1. Fe4 Ni3 Pt1 [P4/mmm, No. 123], zinc atom occupying a nickel lattice site (site 1 of 3), 1 of 12 replaced: r²SCAN+rVV10 substitution energy 0.28 eV
2. Rb2MgCl2I2 [I4/mmm], S substituting for I, 1 in 10: DFT-PBEsol computed widest gap near the Fermi level 3.219 eV, computed gap between filled and empty levels 0.000 eV
3. Ni1 O4 Ta1 [I4₁md, No. 109], (110) slab, film 4.6 angstroms in thickness: r²SCAN+rVV10 (remark: doubtful: it includes the strain energy of another functional's geometry) surface energy 1.28 J/m²
4. Li2 Se2 Sr1 [P3̄m1, No. 164], (112̄0) slab, film 12.9 angstroms in thickness: HSE12s computed band gap 3.61 eV
5. NaC [Immm]: DFT-HSE06 computed widest gap near the Fermi level 4.784 eV, computed gap between filled and empty levels 4.784 eV
6. Pd4Cu3Sn2 [C2/m]: DFT-PBEsol elastic Debye temperature 288.9 K
7. Mo1 S8 V1 W2 [Imm2, No. 44], arsenic atom occupying a sulfur lattice site (site 3 of 4), 1 of 16 replaced: MACE-MPA-0 (machine-learned potential) (remark: doubtful: it includes the strain energy of another functional's geometry) substitution energy 1.62 eV
8. Ca1 S4 Sr3 [Cmmm, No. 65], phosphorus atom occupying a sulfur lattice site (next to 1 Ca and 5 Sr), 1 of 16 replaced: DFT (LDA) net spin moment of the cell 1 μB, largest spin moment on one atom 0.670 μB
9. Mn2FePtNi2 [P4mm], (110) surface, 7.7 Å film: DFT-PBEsol work function 4.70 eV
10. FeB-type titanium monosilicide, cadmium atom occupying a silicon lattice site, 1 of 16 replaced: DFT-HSE06 density of states within about 0.4 eV of the Fermi level 0.336 states/eV per atom
11. Ge1 Sc1 Zr1 [P4/nmm, No. 129], (001) slab, film 7.5 angstroms in thickness: DFT-r2SCAN work function 3.01 eV
12. Ge1 O5 Sn1 Sr1 [C2/c, No. 15], neutral tin vacancy, 32-atom supercell: DFT-HSE06 computed widest gap near the Fermi level 1.632 eV, computed gap between filled and empty levels 1.359 eV, net spin moment of the cell 4 μB, largest spin moment on one atom 1.142 μB
13. Bi1 Li1 Sr1 [Pnma, No. 62], neutral bismuth vacancy, 24-atom supercell: DFT-r2SCAN mean outward shift of the defect site's first shell of neighbours 0.049 Å, largest shift of a host atom 0.142 Å
14. In3GaAs3Sb [Amm2], neutral Ga-on-In antisite (next to 4 As), 32-atom cell, from the pure elements: DFT-HSE06 (remark: doubtful: it includes the strain energy of another functional's geometry) defect formation energy 0.07 eV
15. KIn2F7 [Cmmm]: DFT-PBEsol mean electron mass 0.47 electron masses
16. In4 La1 Sr3 [P4/mmm, No. 123]: DFT-HSE06 density of states within about 0.4 eV of the Fermi level 0.458 states/eV per atom
17. C3 Lu1 N6 Sc1 [R3, No. 146]: r²SCAN+rVV10 (remark: doubtful) mean electron mass 1.70 electron masses
18. AuAg3In2 [P3m1], Hg substituting for Ag (site 4 of 6), 1 in 24: SevenNet-0 (machine-learned potential) (remark: doubtful: it relaxed to a cell whose proportions differ from the given one's by over 8%) substitution energy 0.08 eV
19. Cd1 Cu2 S2 Si1 Te2 [C2, No. 5], antimony atom occupying a tellurium lattice site, 1 of 8 replaced: DFT-HSE06 computed widest gap near the Fermi level 1.266 eV, computed gap between filled and empty levels 0.000 eV
20. orthorhombic AgCNS [Pnnm, No. 58], selenium atom occupying a silver lattice site, 1 of 8 replaced: DFT-r2SCAN substitution energy 1.90 eV
21. KMnO4 [Pnma], (001) surface, 7.4 Å film: LDA+U electron affinity 5.41 eV
22. Ge1 O1 Se2 Sr1 [P2₁2₁2₁, No. 19], (100) slab, film 7.0 angstroms in thickness: DFT-HSE06 electron affinity 2.75 eV
23. Au4 Lu1 [I4/m, No. 87], (110) slab, film 14.1 angstroms in thickness: BEEF-vdW density of states within about 0.2 eV of the Fermi level 0.358 states/eV per atom
24. Mo2 O9 Zn3 [P2₁/m, No. 11], rhenium atom occupying a zinc lattice site (site 3 of 3), 1 of 6 replaced: DFT-HSE06 computed widest gap near the Fermi level 2.506 eV, computed gap between filled and empty levels 1.412 eV, net spin moment of the cell 1 μB